Relaxed structures from a DFT study of these cases:
- an O vacancy with added 2 H near the interface of amorphous ZrO2 on amorphous SiO2
- an O vacancy near the interface of amorphous ZrO2 on amorphous SiO2

They can include metastable forms and reference structures, such as a clean host or a free molecule. Learned potentials proposed many of the starting structures, and made any amorphous part.

A periodic cell (H2O149Si35Zr40), relaxed in r2SCAN:
226
Lattice="11 0 0 0 11 0 0 0 24.5741" pbc="T T T"
O 6.955 3.663 0.038
Si 7.938 2.359 0.145
Zr 8.018 7.353 0.077
Zr 3.258 10.809 0.165
O 1.17 3.28 0.494
O 0.654 8.745 0.463
Zr 4.295 7.625 0.834
O 6.997 1.245 0.926
O 9.26 2.792 1.01
Zr 10.579 4.65 1.118
O 1.592 0.299 1.221
O 6.215 8.01 1.213
Zr 10.762 10.413 1.321
O 8.679 5.799 1.384
O 8.963 8.701 1.421
Zr 7.218 10.069 1.503
O 3.97 0.889 1.809
O 3.314 9.243 1.921
O 8.989 0.132 2.04
Zr 2.232 2.159 2.017
O 0.584 5.955 2.265
O 3.438 6.705 2.429
O 4.175 3.368 2.462
Zr 5.66 1.96 2.701
O 0.178 1.548 2.882
O 7.365 3.033 2.974
O 0.202 9.169 2.967
O 5.793 10.807 2.962
Zr 9.235 1.925 3.122
Zr 7.856 5.034 3.126
O 9.795 4.155 3.18
Zr 1.678 7.709 3.207
O 1.602 3.582 3.339
O 7.49 9.166 3.372
Zr 9.322 8.353 3.477
Zr 3.714 10.466 3.505
Zr 3.958 5.071 3.628
O 5.936 5.5 3.625
O 2.579 1.066 3.882
Zr 0.345 5.059 4.316
O 8.344 6.663 4.252
O 8.201 0.637 4.436
O 10.956 7.193 4.474
O 2.192 6.025 4.565
O 2.741 8.787 4.565
O 5.422 1.698 4.69
Zr 1.122 2.056 4.937
Zr 6.684 10.178 4.955
O 9.985 2.392 5.197
O 3.896 3.879 5.318
O 4.654 10.207 5.291
O 0.287 0.185 5.447
O 9.234 9.125 5.415
O 7.564 4.418 5.511
O 4.442 6.344 5.562
O 6.176 8.223 5.61
O 1.282 3.914 5.777
Zr 6.549 6.219 5.769
O 10.125 5.31 5.981
Zr 9.265 0.38 6.16
Zr 4.179 8.366 6.214
Zr 9.967 7.364 6.314
Zr 4.514 2.222 6.396
O 2.362 1.488 6.615
Zr 9.037 3.657 6.62
Zr 2.784 5.209 6.561
O 7.347 10.707 6.802
O 8.14 6.86 7.031
O 0.438 8.471 7.13
Zr 1.216 10.518 7.076
O 8.479 1.847 7.301
O 2.783 9.362 7.529
O 4.84 0.587 7.651
O 5.916 2.879 7.737
O 1.104 5.806 7.726
O 3.384 6.901 7.708
O 3.385 3.757 7.915
O 10.417 10.868 7.892
O 0.186 3.084 8.016
O 5.939 5.942 7.954
O 5.048 8.887 8.104
Zr 6.878 0.984 8.502
O 8.897 4.359 8.561
Zr 1.63 7.61 8.595
Zr 1.965 2.321 8.71
O 1.909 0.292 8.921
Zr 7.86 6.163 8.935
Zr 3.964 10.485 9.043
Zr 10.971 4.68 9.202
O 9.893 6.69 9.168
Zr 4.988 7.327 9.333
Zr 5.02 3.868 9.441
H 8.404 2.015 9.541
O 8.293 10.699 9.478
O 3.795 1.971 9.695
O 7.039 7.768 9.757
O 0.496 8.913 9.869
Zr 10.287 10.609 9.928
O 5.86 10.716 9.85
O 3.089 8.137 10.07
O 1.479 3.578 10.25
O 6.779 4.837 10.179
O 6.207 2.329 10.342
O 4.052 5.697 10.289
O 1.156 6.296 10.273
O 10.892 1.206 10.816
Zr 8.034 3.349 10.786
Zr 7.28 9.565 10.877
O 10.008 3.971 10.959
Zr 10.429 7.495 10.989
O 9.344 9.173 11.195
H 4.449 3.674 11.342
O 5.21 8.476 11.265
O 3.788 10.716 11.36
Zr 4.431 1.745 11.647
Zr 2.739 6.674 11.565
O 8.799 6.398 11.715
Zr 0.44 2.815 11.953
Si 4.303 9.434 12.19
O 7.416 10.933 12.304
O 2.564 2.071 12.473
O 8.127 2.483 12.558
O 0.777 7.07 12.58
O 3.004 8.631 12.857
O 7.263 8.123 12.958
O 5.683 1.705 13.15
Si 7.25 1.269 13.193
Si 8.341 6.904 13.169
O 3.465 6.083 13.333
O 0.702 4.173 13.468
O 5.228 9.743 13.502
O 0.365 1.553 13.587
Si 1.921 1.377 13.834
O 9.625 7.626 13.867
O 2.341 10.826 13.895
O 7.731 5.776 14.148
Si 0.196 7.317 14.095
Si 6.263 8.665 14.158
Si 2.366 9.29 14.27
O 5.462 7.35 14.618
O 0.934 8.658 14.599
O 7.682 0.957 14.724
Si 4.368 6.13 14.657
O 5.018 4.651 14.822
Si 0.132 4.493 14.928
O 9.544 4.121 14.968
O 2.623 2.1 15.085
O 0.375 6.107 15.122
O 7.206 9.381 15.256
Si 8.236 4.914 15.443
O 3.3 9.08 15.553
Si 7.796 10.806 15.827
O 7.117 3.894 16.023
O 3.604 6.386 16.08
Si 5.503 3.848 16.151
O 4.935 2.337 16.269
O 0.709 3.821 16.278
O 9.317 10.768 16.395
Si 3.406 1.85 16.471
O 8.637 5.959 16.624
O 3.27 0.314 16.895
Si 3.458 9.739 17.021
O 6.915 0.14 17.141
O 0.389 1.266 17.067
Si 0.988 2.749 17.447
O 4.878 4.583 17.469
Si 4.306 6.101 17.519
Si 10.059 0.517 17.628
O 2.595 2.668 17.612
O 4.937 9.503 17.56
O 5.644 6.974 17.762
O 2.478 9.022 18.082
Si 8.963 5.771 18.195
Si 6.23 10.171 18.216
O 9.181 1.667 18.391
O 8.948 4.213 18.561
O 10.331 6.518 18.61
O 3.25 6.511 18.672
O 7.134 8.9 18.67
O 10.366 10.433 18.792
O 0.307 3.153 18.867
Si 6.597 7.401 18.988
O 7.838 6.422 19.118
Si 9.726 2.971 19.201
Si 2.652 7.915 19.258
O 5.898 0.047 19.527
O 1.234 7.658 19.91
Si 10.711 7.2 20.028
Si 9.814 10.12 20.285
O 5.876 7.244 20.418
O 9.846 8.514 20.431
O 3.617 8.48 20.451
O 8.314 10.653 20.561
Si 6.883 0.366 20.764
O 9.475 2.856 20.802
O 7.044 1.958 20.912
O 10.521 6.115 21.227
O 10.762 10.898 21.347
Si 4.631 7.597 21.366
Si 8.162 2.775 21.752
O 3.819 6.288 21.854
O 7.608 4.246 22.115
O 6.167 10.826 22.107
O 5.278 8.409 22.631
O 0.894 1.891 22.728
Si 0.314 0.36 22.785
Si 10.645 6.569 22.785
O 0.99 7.531 22.755
O 2.477 4.134 22.892
O 5.072 4.228 22.875
Si 3.753 5.158 23.03
O 1.611 10.312 23.081
O 8.392 2.006 23.18
O 9.372 7.424 23.243
Si 6.07 9.699 23.231
Si 6.577 4.6 23.326
Si 1.889 2.815 23.634
O 6.712 6.131 23.748
Si 1.492 8.724 23.688
O 10.763 5.351 23.851
O 10.344 0.1 24.024
O 3.078 8.687 24.041
O 7.476 9.363 23.953
O 3.05 1.817 24.192
O 3.791 5.95 24.432
O 5.232 10.245 24.528

A periodic cell (H2O149Si35Zr40, charge +4), relaxed in r2SCAN:
226
Lattice="11 0 0 0 11 0 0 0 24.5741" pbc="T T T"
Si 7.997 2.287 0.185
Zr 3.242 10.707 0.167
O 7.062 3.665 0.255
O 0.654 8.6 0.355
O 1.209 3.231 0.483
Zr 4.324 7.515 0.812
O 7.034 1.17 0.939
O 9.33 2.715 1.03
Zr 10.688 4.652 1.016
O 8.832 5.74 1.078
O 6.233 8.009 1.2
Zr 10.759 10.226 1.203
O 1.564 0.19 1.301
O 8.98 8.61 1.368
Zr 7.23 9.972 1.467
O 3.958 0.771 1.825
O 3.298 9.106 1.944
O 9.067 0.054 2.042
Zr 2.252 2.093 1.999
O 0.576 5.956 2.295
O 4.173 3.236 2.419
O 3.439 6.555 2.434
Zr 5.672 1.854 2.594
Zr 7.799 4.875 2.587
O 0.213 9.019 2.923
O 5.79 10.675 2.934
O 0.254 1.64 2.99
O 7.403 2.912 2.976
Zr 9.269 1.849 3.08
O 9.745 4.159 3.097
Zr 1.724 7.612 3.19
O 7.561 9.113 3.349
O 1.749 3.632 3.361
O 5.893 5.293 3.399
Zr 9.356 8.219 3.44
Zr 3.706 10.383 3.494
Zr 3.816 4.899 3.616
O 8.208 6.453 3.864
O 2.666 1.062 3.953
Zr 0.257 5.037 4.296
O 8.219 0.545 4.464
O 5.514 1.586 4.585
O 2.144 5.951 4.62
O 10.902 7.124 4.568
O 2.803 8.692 4.561
Zr 1.105 2.036 4.918
Zr 6.688 10.106 4.873
O 9.875 2.358 5.22
Zr 6.565 6.172 5.231
O 4.637 10.244 5.345
O 3.754 3.682 5.418
O 9.171 8.944 5.427
O 0.2 0.172 5.521
O 4.486 6.176 5.514
O 6.102 8.18 5.45
O 7.21 4.32 5.705
O 1.115 3.863 5.836
O 9.946 5.258 5.924
Zr 4.334 1.863 6.121
Zr 9.227 0.405 6.177
Zr 4.169 8.244 6.156
Zr 9.953 7.339 6.418
O 2.324 1.345 6.522
Zr 8.833 3.669 6.457
Zr 2.683 5.044 6.615
O 7.36 10.602 6.815
O 7.981 6.714 6.936
Zr 1.252 10.666 7.144
O 0.332 8.601 7.231
O 8.364 1.868 7.4
O 2.747 9.365 7.43
O 5.725 2.718 7.53
O 0.905 5.933 7.663
O 3.286 6.812 7.689
O 4.708 0.527 7.77
O 10.408 0.032 8.036
O 5.057 8.691 8.048
O 3.188 3.82 8.213
Zr 6.698 0.881 8.278
O 5.673 5.685 8.326
O 0.48 3.134 8.456
O 8.94 4.283 8.509
Zr 1.615 7.716 8.55
Zr 7.723 6.1 8.824
O 2.049 0.352 9.055
Zr 5.13 3.776 9.118
O 9.733 6.781 9.139
Zr 3.946 10.189 9.07
Zr 10.972 4.859 9.212
Zr 4.803 7.237 9.403
Zr 1.969 2.376 9.508
O 6.101 10.429 9.7
O 8.542 0.919 9.835
O 6.905 7.656 9.76
O 3.124 8.379 9.827
O 0.5 9.081 9.945
O 6.339 2.196 10.041
Zr 10.484 10.839 9.974
O 6.937 4.614 10.188
O 3.898 2.503 10.253
Zr 8.253 3.162 10.257
O 1.061 6.426 10.271
H 8.053 0.647 10.654
O 3.945 5.529 10.722
O 0.299 1.506 10.792
O 1.393 3.898 10.925
O 9.832 4.241 10.918
Zr 10.354 7.65 10.893
O 9.14 9.414 10.852
Zr 7.077 9.266 11.033
O 3.973 10.637 11.298
O 5.12 8.309 11.363
H 4.559 5.542 11.476
Zr 4.898 1.502 11.711
O 8.757 6.75 11.77
O 7.161 0.155 12.025
Zr 1.998 5.598 12.038
O 8.767 2.254 12.248
Si 4.189 9.313 12.244
Zr 10.842 2.912 12.257
O 0.524 7.05 12.633
O 3.263 1.977 12.712
Si 7.56 1.401 13.026
O 6.216 2.301 12.975
O 2.892 8.699 12.971
O 7.189 8.25 13.053
Si 8.298 7.042 13.272
O 0.887 4.415 13.448
O 3.337 6.031 13.428
O 5.19 9.813 13.471
O 0.677 1.779 13.579
Si 2.242 1.519 13.884
O 2.353 10.934 14.018
O 7.703 5.806 14.105
O 9.495 7.774 14.082
Si 0.072 7.47 14.18
Si 6.16 8.767 14.273
Si 2.304 9.394 14.353
O 7.968 0.905 14.49
O 9.639 4.175 14.62
O 5.35 7.427 14.627
O 0.818 8.822 14.572
Si 4.305 6.152 14.732
O 5.051 4.719 14.849
Si 0.191 4.648 14.957
O 2.682 2.29 15.205
O 0.372 6.243 15.167
Si 8.29 4.854 15.305
O 7.186 9.496 15.271
O 3.176 9.134 15.662
Si 7.931 10.893 15.762
O 7.191 3.813 15.864
O 3.532 6.364 16.139
Si 5.583 3.908 16.167
O 0.646 3.9 16.278
O 9.439 10.835 16.339
O 4.959 2.43 16.397
O 8.809 5.779 16.51
Si 3.415 1.979 16.613
O 3.177 0.441 16.992
O 7.072 0.375 17.033
O 0.425 1.374 17.111
Si 3.504 9.873 17.072
O 5.08 9.808 17.254
Si 0.973 2.865 17.507
O 5.102 4.753 17.478
Si 10.111 0.571 17.64
Si 4.304 6.173 17.569
O 2.581 2.856 17.692
O 5.474 7.269 17.752
Si 8.932 5.747 18.131
Si 6.326 10.381 18.067
O 2.755 9.094 18.248
O 9.205 1.699 18.403
O 10.293 6.498 18.541
O 7.178 9.067 18.513
O 8.815 4.238 18.658
O 3.242 6.47 18.748
O 7.736 6.519 18.824
O 10.383 10.444 18.762
O 0.241 3.3 18.88
Si 6.584 7.599 18.878
Si 9.676 3.017 19.238
Si 2.695 7.901 19.341
O 5.957 0.188 19.408
O 1.185 7.748 19.78
Si 10.698 7.204 19.936
Si 9.811 10.099 20.244
O 5.983 7.463 20.372
O 9.784 8.486 20.358
O 8.335 10.692 20.539
O 3.566 8.34 20.648
Si 6.883 0.373 20.719
O 9.45 2.854 20.842
O 7.009 1.955 20.994
O 10.578 6.08 21.115
O 10.802 10.812 21.318
Si 4.741 7.513 21.395
Si 8.149 2.758 21.8
O 4.119 6.078 21.821
O 6.118 10.7 21.977
O 7.631 4.221 22.266
O 1.08 7.48 22.621
Si 0.35 0.292 22.741
O 0.928 1.822 22.714
Si 10.75 6.502 22.668
O 5.339 8.285 22.722
O 2.55 4.025 22.856
Si 3.834 5.03 23.036
O 5.119 4.038 23.114
O 9.448 7.327 23.14
O 1.654 10.254 23.082
O 8.381 1.964 23.221
Si 6.063 9.67 23.188
Si 6.603 4.532 23.481
Si 1.924 2.74 23.614
Si 1.548 8.637 23.607
O 10.937 5.31 23.756
O 6.654 6.071 23.893
O 7.497 9.377 23.91
O 10.367 0.03 23.977
O 3.112 8.615 24.047
O 3.032 1.729 24.264
O 3.743 5.893 24.399
Zr 8.066 7.375 24.481
O 5.234 10.257 24.476

A periodic cell (H2O149Si35Zr40, charge +2), relaxed in r2SCAN:
226
Lattice="11 0 0 0 11 0 0 0 24.5741" pbc="T T T"
Si 7.993 2.3 0.161
O 7.041 3.657 0.154
Zr 3.248 10.696 0.198
O 0.67 8.597 0.378
O 1.204 3.24 0.507
O 7.038 1.179 0.91
Zr 4.308 7.496 0.889
O 9.315 2.736 1.021
Zr 10.651 4.639 1.056
O 8.782 5.738 1.127
O 6.225 7.981 1.195
Zr 10.758 10.214 1.236
O 1.554 0.191 1.301
O 8.988 8.613 1.388
Zr 7.252 9.996 1.487
O 3.952 0.779 1.834
O 3.332 9.131 1.928
O 9.064 0.073 2.024
Zr 2.245 2.092 2.037
O 0.56 5.916 2.321
O 4.156 3.238 2.466
O 3.41 6.559 2.494
Zr 5.662 1.853 2.615
Zr 7.78 4.899 2.681
O 7.383 2.919 2.948
O 5.811 10.689 2.913
O 0.239 1.653 2.994
O 0.202 9.009 2.951
Zr 9.263 1.868 3.1
O 9.733 4.152 3.121
Zr 1.691 7.586 3.282
O 1.747 3.618 3.415
O 5.868 5.318 3.43
O 7.567 9.112 3.355
Zr 9.352 8.2 3.49
Zr 3.698 10.381 3.501
Zr 3.806 4.891 3.705
O 2.62 1.035 3.929
O 8.203 6.46 3.927
O 8.217 0.556 4.437
Zr 0.265 4.998 4.351
O 5.467 1.574 4.588
O 10.904 7.092 4.593
O 2.764 8.706 4.572
O 2.134 5.936 4.676
Zr 6.699 10.098 4.89
Zr 1.116 2.019 4.963
O 9.869 2.401 5.233
Zr 6.546 6.168 5.314
O 4.659 10.171 5.267
O 0.171 0.197 5.508
O 3.744 3.7 5.49
O 6.135 8.171 5.478
O 9.172 8.884 5.45
O 7.229 4.274 5.597
O 4.487 6.186 5.557
O 1.126 3.835 5.899
O 9.969 5.242 5.964
Zr 9.203 0.443 6.192
Zr 4.364 1.862 6.197
Zr 4.188 8.274 6.208
O 2.351 1.287 6.527
Zr 8.801 3.684 6.492
Zr 9.949 7.296 6.484
Zr 2.68 5.03 6.735
O 7.399 10.6 6.798
O 7.971 6.629 6.95
Zr 1.189 10.639 7.147
O 0.373 8.561 7.217
O 8.336 1.883 7.381
O 2.758 9.435 7.441
O 4.865 0.335 7.537
O 5.687 2.693 7.567
O 0.926 5.907 7.7
O 3.292 6.845 7.707
O 5.077 8.724 8.024
O 10.28 10.919 7.975
Zr 6.671 0.905 8.286
O 3.15 3.895 8.405
O 5.679 5.714 8.368
O 0.531 3.043 8.59
O 8.923 4.248 8.552
Zr 1.648 7.741 8.591
Zr 7.693 6.074 8.885
O 1.655 0.288 9.098
O 9.736 6.775 9.085
Zr 3.893 10.383 9.084
Zr 0.002 4.79 9.244
Zr 5.047 3.787 9.253
Zr 4.837 7.332 9.406
O 3.864 1.481 9.573
O 6.11 10.479 9.728
Zr 2.011 2.341 9.788
O 6.95 7.688 9.754
O 3.158 8.488 9.815
O 8.602 0.993 9.858
Zr 10.57 10.87 9.917
O 0.521 9.048 9.952
O 6.317 2.218 10.076
Zr 8.2 3.177 10.335
O 6.909 4.653 10.268
O 1.072 6.446 10.261
H 8.183 0.666 10.696
O 3.887 5.697 10.732
O 9.178 9.4 10.747
Zr 10.335 7.647 10.834
O 0.234 1.526 10.947
O 1.312 3.987 10.955
O 9.798 4.269 10.958
Zr 7.118 9.329 11.026
O 3.934 10.649 11.309
O 5.172 8.339 11.369
H 4.521 5.614 11.463
Zr 4.694 1.704 11.557
O 8.765 6.751 11.784
Zr 2.01 5.643 12.009
O 7.464 0.045 12.108
Si 4.213 9.344 12.215
O 2.797 2.02 12.319
O 8.667 2.357 12.337
Zr 10.762 2.958 12.319
O 0.516 7.063 12.624
O 6.093 2.123 12.937
O 2.922 8.682 12.935
Si 7.511 1.368 13.048
O 7.209 8.263 13.063
Si 8.309 7.061 13.275
O 3.337 6.039 13.442
O 0.911 4.426 13.46
O 5.199 9.824 13.468
Si 2.089 1.524 13.718
O 0.504 1.808 13.735
O 2.284 10.944 13.873
O 7.703 5.836 14.127
O 9.502 7.774 14.109
Si 0.083 7.48 14.163
Si 6.164 8.78 14.252
Si 2.308 9.411 14.271
O 7.877 0.975 14.57
O 9.651 4.217 14.604
O 5.366 7.438 14.632
O 0.836 8.83 14.558
Si 4.321 6.171 14.712
O 5.083 4.742 14.835
O 2.829 2.254 14.946
Si 0.211 4.674 14.937
O 0.394 6.265 15.172
Si 8.311 4.886 15.305
O 7.155 9.509 15.293
O 3.206 9.176 15.575
Si 7.878 10.91 15.785
O 7.22 3.845 15.882
Si 5.605 3.913 16.137
O 3.555 6.373 16.129
O 4.999 2.421 16.303
O 0.634 3.895 16.253
Si 3.449 1.964 16.414
O 9.396 10.833 16.352
O 8.849 5.794 16.521
O 3.198 0.444 16.858
Si 3.481 9.874 17.01
O 7.034 0.344 17.09
O 0.435 1.344 17.061
Si 0.999 2.834 17.435
O 5.028 9.763 17.352
O 2.611 2.837 17.498
O 5.082 4.711 17.465
Si 4.328 6.156 17.546
Si 10.117 0.564 17.62
O 5.542 7.203 17.727
Si 8.998 5.757 18.136
O 2.658 9.094 18.15
Si 6.296 10.345 18.12
O 9.242 1.709 18.392
O 10.354 6.513 18.553
O 7.156 9.037 18.566
O 8.912 4.246 18.66
O 3.265 6.495 18.714
O 0.325 3.25 18.848
O 10.415 10.456 18.758
O 7.806 6.516 18.852
Si 6.605 7.545 18.891
Si 9.755 3.009 19.229
Si 2.707 7.931 19.284
O 5.955 0.162 19.462
O 1.233 7.737 19.824
Si 10.737 7.21 19.962
Si 9.851 10.113 20.245
O 5.971 7.337 20.361
O 9.83 8.501 20.361
O 3.633 8.412 20.535
O 8.368 10.691 20.526
Si 6.927 0.39 20.731
O 9.537 2.847 20.832
O 7.09 1.978 20.939
O 10.581 6.092 21.139
O 10.836 10.829 21.321
Si 4.727 7.544 21.366
Si 8.221 2.765 21.777
O 4.007 6.173 21.847
O 6.193 10.783 22.033
O 7.688 4.23 22.202
O 1.083 7.47 22.65
O 5.349 8.36 22.638
O 0.942 1.818 22.743
Si 10.738 6.509 22.703
Si 0.373 0.283 22.765
O 2.558 4.035 22.887
O 5.144 4.103 22.97
Si 3.834 5.062 23.035
O 1.675 10.238 23.092
O 8.426 1.972 23.199
O 9.451 7.356 23.162
Si 6.079 9.699 23.196
Si 6.631 4.552 23.394
Si 1.565 8.623 23.636
Si 1.932 2.746 23.651
O 10.9 5.309 23.782
O 6.701 6.092 23.791
O 7.496 9.371 23.929
O 10.378 -0.001 23.982
O 3.132 8.582 24.06
O 3.042 1.734 24.282
O 3.807 5.863 24.435
Zr 8.062 7.373 24.515
O 5.233 10.275 24.468

A periodic cell (H2O149Si35Zr40, charge +4), relaxed in r2SCAN:
226
Lattice="11 0 0 0 11 0 0 0 24.5741" pbc="T T T"
Si 7.933 2.308 0.245
Zr 3.219 10.729 0.238
O 7.021 3.702 0.307
O 0.609 8.624 0.417
O 1.156 3.256 0.533
Zr 4.279 7.54 0.877
O 6.983 1.201 1.021
O 9.267 2.742 1.087
Zr 10.645 4.676 1.083
O 8.788 5.767 1.123
O 6.186 8.037 1.247
O 1.52 0.205 1.324
Zr 10.718 10.253 1.268
O 8.931 8.629 1.43
Zr 7.179 10.005 1.537
O 3.937 0.786 1.889
Zr 2.209 2.094 2.038
O 3.28 9.148 2.008
O 9.011 0.059 2.105
O 0.522 5.973 2.366
O 4.118 3.247 2.481
O 3.364 6.597 2.482
Zr 7.735 4.891 2.611
Zr 5.611 1.871 2.747
O 0.184 1.662 2.996
O 0.157 9.039 2.989
O 5.768 10.727 3.046
Zr 9.215 1.87 3.119
O 7.337 2.939 3.057
O 9.683 4.189 3.15
Zr 1.67 7.642 3.274
O 1.688 3.64 3.406
O 5.824 5.345 3.396
O 7.492 9.105 3.408
Zr 9.299 8.229 3.487
Zr 3.759 4.926 3.628
Zr 3.669 10.399 3.582
O 2.528 1.017 3.921
O 8.155 6.461 3.9
Zr 0.205 5.042 4.362
O 8.143 0.569 4.525
O 10.827 7.129 4.634
O 2.743 8.703 4.639
O 5.333 1.631 4.747
O 2.092 5.966 4.671
Zr 1.069 2.053 4.937
Zr 6.666 10.083 4.97
O 9.845 2.388 5.226
Zr 6.514 6.195 5.25
O 3.738 3.78 5.428
O 4.634 10.16 5.391
O 0.177 0.192 5.535
O 9.098 8.976 5.48
O 4.436 6.233 5.561
O 6.118 8.174 5.593
O 7.072 4.312 5.678
O 1.103 3.876 5.886
O 9.895 5.245 6.008
Zr 9.21 0.4 6.198
Zr 4.164 8.26 6.247
Zr 4.315 2.075 6.378
Zr 8.702 3.677 6.42
O 2.331 1.367 6.524
Zr 9.888 7.359 6.481
Zr 2.673 5.09 6.634
O 7.354 10.593 6.939
O 7.916 6.671 6.969
O 0.283 8.651 7.235
Zr 1.225 10.688 7.16
O 8.317 1.884 7.328
O 2.704 9.364 7.479
O 0.857 6.028 7.574
O 5.804 2.787 7.75
O 4.741 0.545 7.83
O 3.246 6.811 7.77
O 10.405 0.082 8.037
O 3.262 3.685 8.154
O 5.001 8.71 8.178
Zr 6.74 0.931 8.346
O 5.627 5.698 8.427
O 0.533 3.206 8.51
O 8.872 4.279 8.48
Zr 1.556 7.76 8.563
Zr 7.641 6.124 8.887
O 2.075 0.375 9.041
Zr 10.82 4.942 8.994
O 9.659 6.847 9.08
Zr 3.891 10.186 9.101
Zr 5.105 3.864 9.343
Zr 1.981 2.355 9.513
Zr 4.673 7.178 9.559
O 8.542 1.05 9.757
O 6.862 7.72 9.825
O 3.02 8.379 9.909
O 0.373 9.101 9.937
O 5.932 10.64 9.972
Zr 10.272 10.934 9.994
O 6.355 2.249 10.236
O 7.001 4.591 10.224
O 0.958 6.324 10.207
O 3.926 2.322 10.311
Zr 8.344 3.078 10.272
O 3.807 5.499 10.561
O 0.263 1.505 10.784
O 10 4.151 10.833
Zr 10.355 7.642 10.901
O 9.049 9.414 10.935
Zr 7.043 9.284 11.084
O 1.706 3.659 11.236
O 5.067 8.304 11.417
O 3.83 10.596 11.397
Zr 5.132 1.225 11.52
O 8.746 6.671 11.739
Zr 2.191 5.576 11.889
O 7.036 0.246 12.2
H 2.942 2.663 12.212
Zr 10.924 2.95 12.296
Si 4.135 9.275 12.317
O 8.778 2.313 12.356
O 0.587 7.061 12.584
O 3.349 1.977 12.783
Si 7.645 1.422 13.133
O 6.207 2.325 13.123
O 7.194 8.222 13.051
O 2.89 8.62 13.083
Si 8.309 6.998 13.237
O 3.374 5.955 13.443
O 0.745 1.681 13.549
O 0.882 4.391 13.51
O 5.18 9.767 13.516
H 5.97 3.114 13.644
Si 2.263 1.458 13.972
O 9.521 7.752 14
O 7.718 5.79 14.124
Si 0.108 7.47 14.115
O 2.518 10.9 14.087
Si 6.178 8.725 14.291
Si 2.302 9.358 14.431
O 8.008 0.943 14.601
O 0.783 8.857 14.56
O 9.648 4.2 14.742
Si 4.33 6.099 14.735
O 5.385 7.376 14.66
O 5.077 4.641 14.881
Si 0.217 4.681 14.996
O 0.383 6.284 15.165
O 2.708 2.276 15.255
O 7.208 9.488 15.271
Si 8.299 4.892 15.374
O 3.111 9.085 15.774
Si 7.945 10.861 15.827
O 7.201 3.817 15.908
O 3.572 6.315 16.152
Si 5.6 3.903 16.264
O 0.685 3.951 16.334
O 9.447 10.806 16.413
O 4.968 2.424 16.473
O 8.728 5.857 16.579
Si 3.417 1.976 16.686
O 3.173 0.437 17.043
O 7.061 0.343 17.075
O 0.409 1.407 17.136
Si 3.484 9.866 17.15
O 5.063 9.79 17.306
O 5.11 4.757 17.547
Si 0.963 2.896 17.552
Si 4.312 6.187 17.603
Si 10.117 0.583 17.696
O 2.575 2.857 17.748
O 5.501 7.258 17.787
Si 6.309 10.364 18.122
Si 8.906 5.767 18.196
O 2.731 9.134 18.349
O 9.194 1.704 18.445
O 10.274 6.504 18.598
O 7.168 9.059 18.572
O 8.803 4.237 18.662
O 3.242 6.506 18.766
O 10.41 10.475 18.828
O 0.224 3.309 18.928
O 7.728 6.514 18.949
Si 6.573 7.594 18.951
Si 9.655 3.027 19.282
O 5.938 0.189 19.449
Si 2.678 7.912 19.407
O 1.172 7.722 19.834
Si 10.676 7.21 19.997
Si 9.805 10.12 20.298
O 5.938 7.475 20.426
O 9.777 8.507 20.399
O 8.32 10.708 20.564
O 3.534 8.351 20.718
Si 6.867 0.383 20.761
O 9.412 2.878 20.884
O 6.986 1.967 21.028
O 10.541 6.097 21.18
O 10.773 10.835 21.384
Si 4.71 7.53 21.468
Si 8.112 2.775 21.85
O 4.082 6.098 21.886
O 6.105 10.709 22.017
O 7.592 4.238 22.307
Si 10.711 6.531 22.733
O 1.04 7.511 22.68
Si 0.319 0.314 22.81
O 0.896 1.843 22.771
O 5.312 8.311 22.781
O 2.514 4.046 22.914
Si 3.8 5.046 23.101
O 1.621 10.276 23.143
O 5.087 4.055 23.159
O 9.407 7.361 23.19
Si 6.04 9.696 23.244
O 8.32 1.984 23.278
Si 6.568 4.558 23.526
Si 1.884 2.764 23.676
Si 1.508 8.664 23.673
O 10.899 5.343 23.823
O 6.623 6.099 23.925
O 10.325 0.054 24.037
O 7.469 9.409 23.972
O 3.074 8.635 24.113
O 2.992 1.76 24.336
O 3.719 5.905 24.466
Zr 8.025 7.404 24.534
O 5.208 10.293 24.522
